Simulation summary

[DFT (PBE)] OsPS (space group P21/c): E_form = -0.5 eV/atom
[r2SCAN+D4] C4O2N3Cl3 (space group C2/m): magnetization M = 0.0 Bohr magnetons per atom
[r2SCAN meta-GGA] PaN2 (space group P21/c): density = 10.61 g/cc, cohesive energy (E_coh) = 6.92 eV/atom
[r2SCAN meta-GGA] SnPd2Na2 (space group R-3m): E_form = -0.3 eV/atom
[r2SCAN meta-GGA] TaAlBa2N4 (space group I-4): theoretical minimum vertical gap between the valence and conduction bands = 2.73 eV
[r2SCAN meta-GGA] MoOsLiO6 (space group P1): atomic volume = 12 Å³/atom
[DFT (PBE)] Sc2MgO4 (space group R3m): theoretical electronic band gap = 3.0 eV
[r2SCAN meta-GGA] Pa2Ru2In (space group P4/mbm): E_form = -0.5 eV/atom
[r2SCAN+U+rVV10] ordered K0.5Na0.5MnO2 (space group C2/m): largest atom-resolved magnetic moment = 3.33 Bohr magnetons, saturation magnetisation μ_0M_s = 0.00 T, energy advantage of parallel spin alignment over the best alternative arrangement = -46 meV per magnetic atom
[DFT (PBE)] Rh3Li2B2 (space group Pbam): G = 80 GPa, Young's modulus = 206 GPa
[r2SCAN meta-GGA] Ag2Li3F12 (space group Cmm2): density = 3.88 g/cc, cohesive energy (E_coh) = 2.95 eV/atom, DOS at the Fermi level = 0.304 per eV per atom
[r2SCAN meta-GGA] InMgLa6 (space group Fm-3m): bulk elastic modulus = 35 GPa